First-principles data

Task: estimate the PET-OMat-S (machine-learned potential) result for Fe2 Mn1 Pt5 in I4/mmm (remark: not the ground state).
Answer: bulk modulus B 205 GPa

Q: What does PBEsol give for Bi3 K1 Mg4 in P4/mmm?
A: The bulk modulus B is 22 GPa.

Q: What does MACE-MPA-0 (machine-learned potential) give for Ag1 Ge1 La1 Sr1 in F-43m?
A: The bulk modulus B is 44 GPa.

Q: What does r2SCAN give for delta1-MoN?
A: The bulk modulus B is 370 GPa.
In experiments on MoN (δ, hexagonal), the bulk modulus is 345 GPa.

Q: What does SevenNet-0 (machine-learned potential) give for Hf2 Ni1 Pt1 in Amm2?
A: The bulk modulus B is 167 GPa.

Task: estimate the PBEsol result for Ca3 Mg1 N4 Rh4 in I-42m.
Answer: bulk modulus B 117 GPa

Task: estimate the PBEsol result for K2 Mg3 Na2 P4 Zn1 in Fmm2.
Answer: bulk modulus B 34 GPa

Q: What does PET-OMat-S (machine-learned potential) give for Ir1 La1 Pd1 Y1 in F-43m?
A: The bulk modulus B is 94 GPa.

Task: estimate the PBEsol result for Ge2 S6 Sn1 in C2/c.
Answer: bulk modulus B 20 GPa

Q: What does EAM (force field) give for Mo2 Ta1 W2 in I4/mmm?
A: The bulk modulus B is 269 GPa.

Task: estimate the r2SCAN result for Al3 Rh1 in Pm-3n.
Answer: bulk modulus B 151 GPa

Task: estimate the HSE06 result for C1 Mo1 N1 Nb1 in R3m.
Answer: bulk modulus B 314 GPa

Q: What does PBEsol give for In3Al2As3Sb2 in R3m?
A: The bulk modulus B is 54 GPa.

Task: estimate the PET-OMat-S (machine-learned potential) result for ZrPdP in P-62m.
Answer: bulk modulus B 154 GPa

Q: What does SevenNet-0 (machine-learned potential) give for Mg1 O5 Pb1 Zr1 in P-1?
A: The bulk modulus B is 121 GPa.

Q: What does PBEsol give for Au1 Cu4 in I4/m?
A: The bulk modulus B is 170 GPa.

Q: What does PET-MAD-S 1.6 (machine-learned potential) give for Al1 O3 Pb1 in P-31m?
A: The bulk modulus B is 90 GPa.

Q: What does MACE-MPA-0 (machine-learned potential) give for Cu5 Ti1 in F-43m?
A: The bulk modulus B is 135 GPa.

Task: estimate the PBEsol result for Hf2ZrVN4 in Pmmm.
Answer: bulk modulus B 269 GPa

Q: What does PET-MAD-S 1.6 (machine-learned potential) give for Ca1 Ga1 La2 in P4mm?
A: The bulk modulus B is 28 GPa.

Task: estimate the AM05 result for Sr2MgSb2 in Cmc21.
Answer: bulk modulus B 33 GPa

Q: What does HSE06 give for Al2 Cu1 Sc1 in P4/mmm?
A: The bulk modulus B is 91 GPa.

Task: estimate the PBEsol result for Nb1 Ni1 in P4/mmm.
Answer: bulk modulus B 210 GPa

Task: estimate the PET-OMat-S (machine-learned potential) result for C1 Si5 Sn2 in Cmm2.
Answer: bulk modulus B 81 GPa